Simulation summary

According to HSE06@PBE, the (100) face of monoclinic GaAlS3 [C2/m] (thickness t = 22.7 Å) has an ionization potential of 6.8 eV. According to PBEsol, the (100) face of orthorhombic TiCrO4 [Pmn21] (thickness t = 5.8 Å) has an ionization potential of 5.5 eV. At the PBE+D3 level, the (001) face of B1 LiCl (thickness t = 15.4 Å) shows an ionization potential of 6.9 eV. At the optB88-vdW level, the (11-20) face of rhombohedral PbSnSe2 [R-3m] (thickness t = 4.3 Å) shows an ionization potential of 4.8 eV. At the vdW-DF-cx level, a freestanding sheet of monoclinic ordered W0.5Mo0.5S0.5Te1.5 [Cm] (1L) (remark: doubtful) shows an ionization potential of 5.2 eV. At the PBE level, the (11-20) face of trigonal ordered HgS0.5Se0.5 [P3m1] (thickness t = 6.4 Å) shows an ionization potential of 5.6 eV. At the HSEsol level, the (11-20) face of hexagonal NaAuTe [P63/mmc] (thickness t = 9.4 Å) shows an ionization potential of 5.8 eV. According to PBE+D3, the (11-20) face of trigonal ordered InP0.5Sb0.5 [P3m1] (thickness t = 4.4 Å) has an ionization potential of 5.2 eV. According to PBE, the (0001) surface of SrCd2P2 [P-3m1] (14.6 Å film) has an ionization potential of 4.2 eV. At the PBE+D3(BJ) level, the (100) face of tetragonal ordered Si0.5Ge0.5O2 [P-421m] (thickness t = 4.4 Å) shows an ionization potential of 7.8 eV. At the HSE06@PBE level, the (11-20) face of trigonal ordered Ga0.5Al0.5N [P3m1] (thickness t = 7.9 Å) shows an ionization potential of 6.6 eV. At the PBEsol level, the (11-20) surface of wurtzite AlN [P63mc] (7.8 Å film) shows an ionization potential of 5.7 eV. In experiments on AlN (P63mc), the ionisation energy is 9.5 eV (air-exposed epitaxial film, unchanged after sputter and anneal, synchrotron ARUPS). At the AM05 level, the (101) face of beta-BaZn2As2 [I4/mmm] (thickness t = 3.9 Å) shows an ionization potential of 3.7 eV. At the optB88-vdW level, the (010) face of monoclinic SiGe2N4 [P21/m] (thickness t = 7.6 Å) shows an ionization potential of 6.1 eV. According to HSE06, the (010) face of monoclinic Sc2TiSiO7 [Cm] (thickness t = 13.0 Å) has an ionization potential of 7.4 eV. According to PBEsol, the (010) face of orthorhombic Ba2CuO3 [Immm] (thickness t = 8.2 Å) has an ionization potential of 3.2 eV.